Computed values

AMSET without the carriers' screening of phonons (r2SCAN's bands fitted to HSE06's, with spin-orbit coupling) predicts that scheelite SrWO4 [I41/a] has a μ_n at 600 K from AMSET of 0.0 cm²/Vs, a maximum n-type power factor at 600 K (AMSET) of 1.6 μW/(cm K²), an AMSET-predicted Seebeck coefficient α at 600 K for 10¹⁹ cm⁻³ electron doping of -545 μV K⁻¹, a maximum n-type thermoelectric figure of merit at 600 K for an assumed κ_L of 0.09, an AMSET electron mobility along the second-best axis at 600 K of 1 cm²/Vs and an inverse electron lifetime due to polar phonons in the impurity-free crystal at 600 K of 760.2 per ps.

AMSET without the carriers' screening of phonons (r2SCAN's bands fitted to HSE06's, with spin-orbit coupling) predicts that tetragonal Cd5 O1 S4 [I-4m2, no. 119] has a μ_n at 600 K from AMSET of 79 cm²/Vs, a maximum n-type power factor at 600 K (AMSET) of 3.1 μW/(cm K²), an AMSET-predicted Seebeck coefficient α at 600 K for 10¹⁹ cm⁻³ electron doping of -174 μV K⁻¹, a maximum n-type thermoelectric figure of merit at 600 K for an assumed κ_L of 0.16, an AMSET electron mobility along the second-best axis at 600 K of 78 cm²/Vs and an inverse electron lifetime due to polar phonons in the impurity-free crystal at 600 K of 106.0 per ps.

AMSET without the carriers' screening of phonons (r2SCAN's bands fitted to HSE06's, with spin-orbit coupling) predicts that chalcopyrite zinc silicon arsenide [I-42d, no. 122] has a μ_n at 600 K from AMSET of 202 cm²/Vs, a maximum n-type power factor at 600 K (AMSET) of 65.8 μW/(cm K²), an AMSET-predicted Seebeck coefficient α at 600 K for 10¹⁹ cm⁻³ electron doping of -386 μV K⁻¹, a maximum n-type thermoelectric figure of merit at 600 K for an assumed κ_L of 1.69, an AMSET electron mobility along the second-best axis at 600 K of 207 cm²/Vs and an inverse electron lifetime due to polar phonons in the impurity-free crystal at 600 K of 21.9 per ps.

AMSET without the carriers' screening of phonons (r2SCAN's bands fitted to HSE06's, with spin-orbit coupling) predicts that orthorhombic cesium fluorosulfite [Pnma, no. 62] has a μ_n at 600 K from AMSET of 0.0 cm²/Vs, a maximum n-type power factor at 600 K (AMSET) of 0.1 μW/(cm K²), an AMSET-predicted Seebeck coefficient α at 600 K for 10¹⁹ cm⁻³ electron doping of -563 μV K⁻¹, a maximum n-type thermoelectric figure of merit at 600 K for an assumed κ_L of 0.01, an AMSET electron mobility along the second-best axis at 600 K of 0.0 cm²/Vs and an inverse electron lifetime due to polar phonons in the impurity-free crystal at 600 K of 3572.1 per ps.

AMSET without the carriers' screening of phonons (r2SCAN's bands fitted to HSE06's, with spin-orbit coupling) gives orthorhombic Hf2 N4 Zr1 [Cmcm, no. 63] a μ_n at 600 K from AMSET of 29 cm²/Vs, a maximum n-type power factor at 600 K (AMSET) of 6.9 μW/(cm K²), an AMSET-predicted Seebeck coefficient α at 600 K for 10¹⁹ cm⁻³ electron doping of -302 μV K⁻¹, a maximum n-type thermoelectric figure of merit at 600 K for an assumed κ_L of 0.31, an AMSET electron mobility along the second-best axis at 600 K of 23 cm²/Vs and an inverse electron lifetime due to polar phonons in the impurity-free crystal at 600 K of 114.0 per ps.

AMSET without the carriers' screening of phonons (r2SCAN's bands fitted to HSE06's, with spin-orbit coupling) gives monoclinic Cs3 Na1 S2 [P21/m, no. 11] (temperature: 600, bands: hse06, carriers: electrons, doping: 19) a μ_n at 600 K from AMSET of 12 cm²/Vs, an AMSET electron mobility along the second-best axis at 600 K of 12 cm²/Vs, a ratio of POP to total scattering rate for electrons in the pristine crystal at T = 600 K of 99 %, an inverse electron lifetime due to polar phonons in the impurity-free crystal at 600 K of 411.4 per ps, an electron mobility at n = 10¹⁹ cm⁻³ and 600 K (AMSET) of 10 cm²/Vs and an electrical conductivity at an electron concentration of 10¹⁹ cm⁻³ and 600 K (AMSET) of 17 S/cm.

AMSET without the carriers' screening of phonons (r2SCAN's bands fitted to HSE06's, with spin-orbit coupling) predicts that rhombohedral B2 Cs1 H8 K1 [R-3m, no. 166] has a μ_n at 600 K from AMSET of 4 cm²/Vs, a maximum n-type power factor at 600 K (AMSET) of 3.7 μW/(cm K²), an AMSET-predicted Seebeck coefficient α at 600 K for 10¹⁹ cm⁻³ electron doping of -430 μV K⁻¹, a maximum n-type thermoelectric figure of merit at 600 K for an assumed κ_L of 0.19, an AMSET electron mobility along the second-best axis at 600 K of 4 cm²/Vs and an inverse electron lifetime due to polar phonons in the impurity-free crystal at 600 K of 736.9 per ps.

AMSET without the carriers' screening of phonons (r2SCAN's bands fitted to HSE06's, with spin-orbit coupling) predicts that orthorhombic Ba2 S3 Zn1 [Pnma, no. 62] has a μ_n at 600 K from AMSET of 9 cm²/Vs, a maximum n-type power factor at 600 K (AMSET) of 2.9 μW/(cm K²), an AMSET-predicted Seebeck coefficient α at 600 K for 10¹⁹ cm⁻³ electron doping of -329 μV K⁻¹, a maximum n-type thermoelectric figure of merit at 600 K for an assumed κ_L of 0.15, an AMSET electron mobility along the second-best axis at 600 K of 5 cm²/Vs and an inverse electron lifetime due to polar phonons in the impurity-free crystal at 600 K of 360.4 per ps.

AMSET without the carriers' screening of phonons (r2SCAN's bands fitted to HSE06's, with spin-orbit coupling) predicts that trigonal Ca9 O2 Sn3 [P-3m1, no. 164] has a μ_n at 600 K from AMSET of 162 cm²/Vs, a maximum n-type power factor at 600 K (AMSET) of 17.2 μW/(cm K²), an AMSET-predicted Seebeck coefficient α at 600 K for 10¹⁹ cm⁻³ electron doping of -250 μV K⁻¹, a maximum n-type thermoelectric figure of merit at 600 K for an assumed κ_L of 0.69, an AMSET electron mobility along the second-best axis at 600 K of 165 cm²/Vs and an inverse electron lifetime due to polar phonons in the impurity-free crystal at 600 K of 57.3 per ps.

AMSET without the carriers' screening of phonons (r2SCAN's bands fitted to HSE06's, with spin-orbit coupling) predicts that tetragonal Cu2 O8 Sr5 [I4/mmm, no. 139] has a μ_n at 600 K from AMSET of 5 cm²/Vs, a maximum n-type power factor at 600 K (AMSET) of 2.3 μW/(cm K²), an AMSET-predicted Seebeck coefficient α at 600 K for 10¹⁹ cm⁻³ electron doping of -357 μV K⁻¹, a maximum n-type thermoelectric figure of merit at 600 K for an assumed κ_L of 0.12, an AMSET electron mobility along the second-best axis at 600 K of 7 cm²/Vs and an inverse electron lifetime due to polar phonons in the impurity-free crystal at 600 K of 434.3 per ps.

AMSET without the carriers' screening of phonons (r2SCAN's bands fitted to HSE06's, with spin-orbit coupling) predicts that cubic cobalt antimony sulfide [P213, no. 198] has a μ_n at 600 K from AMSET of 21 cm²/Vs, a maximum n-type power factor at 600 K (AMSET) of 80.2 μW/(cm K²), an AMSET-predicted Seebeck coefficient α at 600 K for 10¹⁹ cm⁻³ electron doping of -558 μV K⁻¹, a maximum n-type thermoelectric figure of merit at 600 K for an assumed κ_L of 1.82, an AMSET electron mobility along the second-best axis at 600 K of 21 cm²/Vs and an inverse electron lifetime due to polar phonons in the impurity-free crystal at 600 K of 42.6 per ps.

AMSET without the carriers' screening of phonons (r2SCAN's bands fitted to HSE06's, with spin-orbit coupling) predicts that Cu2TiSe3 [C2/m] has a μ_n at 600 K from AMSET of 21 cm²/Vs, a maximum n-type power factor at 600 K (AMSET) of 18.3 μW/(cm K²), an AMSET-predicted Seebeck coefficient α at 600 K for 10¹⁹ cm⁻³ electron doping of -441 μV K⁻¹, a maximum n-type thermoelectric figure of merit at 600 K for an assumed κ_L of 0.80, an AMSET electron mobility along the second-best axis at 600 K of 19 cm²/Vs and an inverse electron lifetime due to polar phonons in the impurity-free crystal at 600 K of 71.4 per ps.

AMSET without the carriers' screening of phonons (r2SCAN's bands fitted to HSE06's, with spin-orbit coupling) predicts that InSe2 [C2/m] has a μ_n at 600 K from AMSET of 108 cm²/Vs, a maximum n-type power factor at 600 K (AMSET) of 7.4 μW/(cm K²), an AMSET-predicted Seebeck coefficient α at 600 K for 10¹⁹ cm⁻³ electron doping of -205 μV K⁻¹, a maximum n-type thermoelectric figure of merit at 600 K for an assumed κ_L of 0.30, an AMSET electron mobility along the second-best axis at 600 K of 137 cm²/Vs and an inverse electron lifetime due to polar phonons in the impurity-free crystal at 600 K of 73.4 per ps.

AMSET without the carriers' screening of phonons (r2SCAN's bands fitted to HSE06's, with spin-orbit coupling) predicts that CuNiSbS3 [P212121] has a μ_n at 600 K from AMSET of 7 cm²/Vs, a maximum n-type power factor at 600 K (AMSET) of 25.9 μW/(cm K²), an AMSET-predicted Seebeck coefficient α at 600 K for 10¹⁹ cm⁻³ electron doping of -566 μV K⁻¹, a maximum n-type thermoelectric figure of merit at 600 K for an assumed κ_L of 1.06, an AMSET electron mobility along the second-best axis at 600 K of 6 cm²/Vs and an inverse electron lifetime due to polar phonons in the impurity-free crystal at 600 K of 124.4 per ps.

AMSET without the carriers' screening of phonons (r2SCAN's bands fitted to HSE06's, with spin-orbit coupling) gives tetragonal Cd5 Ga2 Se8 [I-4m2, no. 119] a μ_n at 600 K from AMSET of 104 cm²/Vs, a maximum n-type power factor at 600 K (AMSET) of 3.6 μW/(cm K²), an AMSET-predicted Seebeck coefficient α at 600 K for 10¹⁹ cm⁻³ electron doping of -161 μV K⁻¹, a maximum n-type thermoelectric figure of merit at 600 K for an assumed κ_L of 0.18, an AMSET electron mobility along the second-best axis at 600 K of 109 cm²/Vs and an inverse electron lifetime due to polar phonons in the impurity-free crystal at 600 K of 103.8 per ps.

AMSET without the carriers' screening of phonons (r2SCAN's bands fitted to HSE06's, with spin-orbit coupling) gives beta-NaFeO2-type lithium gallium selenide a μ_n at 600 K from AMSET of 44 cm²/Vs, a maximum n-type power factor at 600 K (AMSET) of 2.8 μW/(cm K²), an AMSET-predicted Seebeck coefficient α at 600 K for 10¹⁹ cm⁻³ electron doping of -223 μV K⁻¹, a maximum n-type thermoelectric figure of merit at 600 K for an assumed κ_L of 0.15, an AMSET electron mobility along the second-best axis at 600 K of 45 cm²/Vs and an inverse electron lifetime due to polar phonons in the impurity-free crystal at 600 K of 115.8 per ps.

AMSET without the carriers' screening of phonons (r2SCAN's bands fitted to HSE06's, with spin-orbit coupling) predicts that orthorhombic Bi1 Cu1 Te2 [Pnma, no. 62] has a μ_n at 600 K from AMSET of 22 cm²/Vs, a maximum n-type power factor at 600 K (AMSET) of 28.7 μW/(cm K²), an AMSET-predicted Seebeck coefficient α at 600 K for 10¹⁹ cm⁻³ electron doping of -408 μV K⁻¹, a maximum n-type thermoelectric figure of merit at 600 K for an assumed κ_L of 1.02, an AMSET electron mobility along the second-best axis at 600 K of 22 cm²/Vs and an inverse electron lifetime due to polar phonons in the impurity-free crystal at 600 K of 105.6 per ps.

AMSET without the carriers' screening of phonons (r2SCAN's bands fitted to HSE06's, with spin-orbit coupling) gives hexagonal sodium phosphide [P63/mmc, no. 194] a μ_n at 600 K from AMSET of 83 cm²/Vs, a maximum n-type power factor at 600 K (AMSET) of 3.0 μW/(cm K²), an AMSET-predicted Seebeck coefficient α at 600 K for 10¹⁹ cm⁻³ electron doping of -164 μV K⁻¹, a maximum n-type thermoelectric figure of merit at 600 K for an assumed κ_L of 0.16, an AMSET electron mobility along the second-best axis at 600 K of 78 cm²/Vs and an inverse electron lifetime due to polar phonons in the impurity-free crystal at 600 K of 121.0 per ps.

AMSET without the carriers' screening of phonons (r2SCAN's bands fitted to HSE06's, with spin-orbit coupling) gives hexagonal aluminum monoselenide [P63/mmc, no. 194] a μ_n at 600 K from AMSET of 46 cm²/Vs, a maximum n-type power factor at 600 K (AMSET) of 21.4 μW/(cm K²), an AMSET-predicted Seebeck coefficient α at 600 K for 10¹⁹ cm⁻³ electron doping of -402 μV K⁻¹, a maximum n-type thermoelectric figure of merit at 600 K for an assumed κ_L of 0.82, an AMSET electron mobility along the second-best axis at 600 K of 46 cm²/Vs and an inverse electron lifetime due to polar phonons in the impurity-free crystal at 600 K of 74.8 per ps.

AMSET without the carriers' screening of phonons (r2SCAN's bands fitted to HSE06's, with spin-orbit coupling) predicts that orthorhombic Rb2 Te3 [Pnma, no. 62] has a μ_n at 600 K from AMSET of 7 cm²/Vs, a maximum n-type power factor at 600 K (AMSET) of 11.1 μW/(cm K²), an AMSET-predicted Seebeck coefficient α at 600 K for 10¹⁹ cm⁻³ electron doping of -481 μV K⁻¹, a maximum n-type thermoelectric figure of merit at 600 K for an assumed κ_L of 0.52, an AMSET electron mobility along the second-best axis at 600 K of 3 cm²/Vs and an inverse electron lifetime due to polar phonons in the impurity-free crystal at 600 K of 380.2 per ps.

AMSET without the carriers' screening of phonons (r2SCAN's bands fitted to HSE06's, with spin-orbit coupling) predicts that rhombohedral In1 S6 Y3 [R3, no. 146] has a μ_n at 600 K from AMSET of 4 cm²/Vs, a maximum n-type power factor at 600 K (AMSET) of 5.6 μW/(cm K²), an AMSET-predicted Seebeck coefficient α at 600 K for 10¹⁹ cm⁻³ electron doping of -482 μV K⁻¹, a maximum n-type thermoelectric figure of merit at 600 K for an assumed κ_L of 0.29, an AMSET electron mobility along the second-best axis at 600 K of 4 cm²/Vs and an inverse electron lifetime due to polar phonons in the impurity-free crystal at 600 K of 423.2 per ps.

AMSET without the carriers' screening of phonons (r2SCAN's bands fitted to HSE06's, with spin-orbit coupling) gives chalcopyrite lithium indium telluride a μ_n at 600 K from AMSET of 35 cm²/Vs, an AMSET-predicted Seebeck coefficient α at 600 K for 10¹⁹ cm⁻³ electron doping of -266 μV K⁻¹, an AMSET electron mobility along the second-best axis at 600 K of 38 cm²/Vs, an inverse electron lifetime due to polar phonons in the impurity-free crystal at 600 K of 122.1 per ps, a ratio of POP to total scattering rate for electrons in the pristine crystal at T = 600 K of 94 % and an electrical conductivity at an electron concentration of 10¹⁹ cm⁻³ and 600 K (AMSET) of 43 S/cm.

AMSET without the carriers' screening of phonons (r2SCAN's bands fitted to HSE06's, with spin-orbit coupling) predicts that orthorhombic Be1 O3 Zn2 [Imm2, no. 44] has a μ_n at 600 K from AMSET of 34 cm²/Vs, a maximum n-type power factor at 600 K (AMSET) of 2.2 μW/(cm K²), an AMSET-predicted Seebeck coefficient α at 600 K for 10¹⁹ cm⁻³ electron doping of -216 μV K⁻¹, a maximum n-type thermoelectric figure of merit at 600 K for an assumed κ_L of 0.11, an AMSET electron mobility along the second-best axis at 600 K of 35 cm²/Vs and an inverse electron lifetime due to polar phonons in the impurity-free crystal at 600 K of 134.1 per ps.

AMSET without the carriers' screening of phonons (r2SCAN's bands fitted to HSE06's, with spin-orbit coupling) predicts that orthorhombic Hg1 Te4 Zn3 [Pmn21, no. 31] has a μ_n at 600 K from AMSET of 275 cm²/Vs, an AMSET-predicted Seebeck coefficient α at 600 K for 10¹⁹ cm⁻³ electron doping of -126 μV K⁻¹, an AMSET electron mobility along the second-best axis at 600 K of 258 cm²/Vs, an inverse electron lifetime due to polar phonons in the impurity-free crystal at 600 K of 51.0 per ps, a ratio of POP to total scattering rate for electrons in the pristine crystal at T = 600 K of 95 % and an n-type power factor anisotropy at 600 K (AMSET, best-axis peak over worst-axis value at the same doping) of 1.4.

AMSET without the carriers' screening of phonons (r2SCAN's bands fitted to HSE06's, with spin-orbit coupling) predicts that chalcopyrite silver indium sulfide has a μ_n at 600 K from AMSET of 120 cm²/Vs, a maximum n-type power factor at 600 K (AMSET) of 4.5 μW/(cm K²), an AMSET-predicted Seebeck coefficient α at 600 K for 10¹⁹ cm⁻³ electron doping of -175 μV K⁻¹, a maximum n-type thermoelectric figure of merit at 600 K for an assumed κ_L of 0.22, an AMSET electron mobility along the second-best axis at 600 K of 115 cm²/Vs and an inverse electron lifetime due to polar phonons in the impurity-free crystal at 600 K of 69.4 per ps.

AMSET without the carriers' screening of phonons (r2SCAN's bands fitted to HSE06's, with spin-orbit coupling) predicts that tetragonal Ca1 Cu2 O4 [I41/a, no. 88] has a μ_n at 600 K from AMSET of 7 cm²/Vs, a maximum n-type power factor at 600 K (AMSET) of 8.9 μW/(cm K²), an AMSET-predicted Seebeck coefficient α at 600 K for 10¹⁹ cm⁻³ electron doping of -462 μV K⁻¹, a maximum n-type thermoelectric figure of merit at 600 K for an assumed κ_L of 0.42, an AMSET electron mobility along the second-best axis at 600 K of 8 cm²/Vs and an inverse electron lifetime due to polar phonons in the impurity-free crystal at 600 K of 106.2 per ps.

AMSET without the carriers' screening of phonons (r2SCAN's bands fitted to HSE06's, with spin-orbit coupling) predicts that BeZnSi2P4 [I-4] has a μ_n at 600 K from AMSET of 189 cm²/Vs, a maximum n-type power factor at 600 K (AMSET) of 54.1 μW/(cm K²), an AMSET-predicted Seebeck coefficient α at 600 K for 10¹⁹ cm⁻³ electron doping of -392 μV K⁻¹, a maximum n-type thermoelectric figure of merit at 600 K for an assumed κ_L of 1.57, an AMSET electron mobility along the second-best axis at 600 K of 181 cm²/Vs and an inverse electron lifetime due to polar phonons in the impurity-free crystal at 600 K of 20.5 per ps.

AMSET without the carriers' screening of phonons (r2SCAN's bands fitted to HSE06's, with spin-orbit coupling) gives ilmenite-type CuVO3 [R-3] a μ_n at 600 K from AMSET of 2 cm²/Vs, a maximum n-type power factor at 600 K (AMSET) of 10.2 μW/(cm K²), an AMSET-predicted Seebeck coefficient α at 600 K for 10¹⁹ cm⁻³ electron doping of -597 μV K⁻¹, a maximum n-type thermoelectric figure of merit at 600 K for an assumed κ_L of 0.53, an AMSET electron mobility along the second-best axis at 600 K of 3 cm²/Vs and an inverse electron lifetime due to polar phonons in the impurity-free crystal at 600 K of 214.1 per ps.

AMSET without the carriers' screening of phonons (r2SCAN's bands fitted to HSE06's, with spin-orbit coupling) predicts that LiSbTeO6 [R3] (temperature: 600, bands: hse06, carriers: electrons, doping: 19) has a μ_n at 600 K from AMSET of 15 cm²/Vs, an AMSET electron mobility along the second-best axis at 600 K of 13 cm²/Vs, a ratio of POP to total scattering rate for electrons in the pristine crystal at T = 600 K of 97 %, an inverse electron lifetime due to polar phonons in the impurity-free crystal at 600 K of 214.7 per ps, an electron mobility at n = 10¹⁹ cm⁻³ and 600 K (AMSET) of 12 cm²/Vs and an electrical conductivity at an electron concentration of 10¹⁹ cm⁻³ and 600 K (AMSET) of 20 S/cm.

AMSET without the carriers' screening of phonons (r2SCAN's bands fitted to HSE06's, with spin-orbit coupling) gives rhombohedral Al1 P1 Si1 [R3m, no. 160] a μ_n at 600 K from AMSET of 176 cm²/Vs, an AMSET-predicted Seebeck coefficient α at 600 K for 10¹⁹ cm⁻³ electron doping of -437 μV K⁻¹, an AMSET electron mobility along the second-best axis at 600 K of 242 cm²/Vs, an inverse electron lifetime due to polar phonons in the impurity-free crystal at 600 K of 18.2 per ps, a ratio of POP to total scattering rate for electrons in the pristine crystal at T = 600 K of 66 % and an electrical conductivity at an electron concentration of 10¹⁹ cm⁻³ and 600 K (AMSET) of 147 S/cm.

AMSET without the carriers' screening of phonons (r2SCAN's bands fitted to HSE06's, with spin-orbit coupling) predicts that Zn2TeS [Cm] has a μ_n at 600 K from AMSET of 124 cm²/Vs, a maximum n-type power factor at 600 K (AMSET) of 4.5 μW/(cm K²), an AMSET-predicted Seebeck coefficient α at 600 K for 10¹⁹ cm⁻³ electron doping of -171 μV K⁻¹, a maximum n-type thermoelectric figure of merit at 600 K for an assumed κ_L of 0.22, an AMSET electron mobility along the second-best axis at 600 K of 124 cm²/Vs and an inverse electron lifetime due to polar phonons in the impurity-free crystal at 600 K of 75.6 per ps.

AMSET, without screening, in r2SCAN with spin-orbit coupling gives YCuTe2 [P3m1] (temperature: 600, carriers: electrons, doping: 19) a μ_n at 600 K from AMSET of 23 cm²/Vs, an AMSET-predicted Seebeck coefficient α at 600 K for 10¹⁹ cm⁻³ electron doping of -472 μV K⁻¹ and a maximum n-type power factor at 600 K (AMSET) of 40.2 μW/(cm K²).